Simulation summary

DFT-r2SCAN run on monoclinic TiIrSi2 (No. 11) (remark: doubtful: it includes the strain energy of another functional's geometry) finished: E_f = -0.63 eV per atom